Calculated properties

2H-molybdenum disulphide (space group #194), P–vacancy complex (P_S–Va_S), 2H polytype, at the measured lattice, charge -1, atom: P with 3 Mo at 2.40 to 2.46 Å and 2 S at 3.07 to 3.09 Å, part of the defect; PBEsol ΔSCF on r²SCAN geometries (remark: such values missed their lab check, which had only other elements); P 2p XPS chemical shift vs. P on the S site (q = -1) 0.04 eV
4H-silicon carbide (space group #186), P–F complex (P_C–F_i), 4H polytype, charge 0, on the C site with 4 Si at 1.88 to 1.90 Å, atom: P with 4 Si at 2.10 to 2.18 Å and 1 F at 2.25 Å, part of the defect; HSE06 ΔSCF on r²SCAN geometries (remark: such values missed their lab check, which had only other elements); P 2p XPS chemical shift vs. P on the Si site (q = +1) -3.60 eV
cubic indium phosphide (space group #216), vacancy–H complex (Va_P–H_i), charge 0, atom: P with 4 In at 2.57 to 2.60 Å, 4.0 Å from the defect; r²SCAN ΔSCF (remark: such values missed their lab check, which had only other elements; one k-point can split like atoms by about 0.3 eV); P 2p XPS chemical shift relative to the defect-free host 0.12 eV; initial-state contribution to the P 2p core-level shift relative to the perfect crystal 0.18 eV; final-state contribution to the P 2p core-level shift relative to the perfect crystal -0.06 eV
wurtzite GaN (space group P63mc), Ge on Ga's site next to P on N's site, charge +1, atom: P with 1 Ge at 2.18 Å and 3 Ga at 2.22 to 2.23 Å, part of the defect; PBEsol ΔSCF on r²SCAN geometries (remark: such values missed their lab check, which had only other elements); P 2p XPS chemical shift vs. P on the Ga site (q = +2) -4.86 eV